Simulation summary

Calculations on Si at the N position in Al6C3N2 (#166) (1 in 6) with WC (remark: doubtful: the moment doesn't fit the electron count, so bands are partly filled on this k-mesh) yield a net spin magnetization integrated over the cell of 0.750 μB and a maximum spin magnetic moment on a single atom of 0.162 μB. Calculations on a neutral Ta self-interstitial in YLuTa2O8 (#5) (24-atom cell) with mBJ yield a net spin magnetization integrated over the cell of 1 μB and a maximum spin magnetic moment on a single atom of 0.299 μB.